Computed values

crystal & system & theory & mean density of states in a window of roughly ±0.2 eV centred on EF [states/eV per atom] \\
\hline
MgPd2Cu & (110)-oriented film, approximately 11 Å thick, with Al on the outermost Cu sites & r2SCAN & 0.353 \\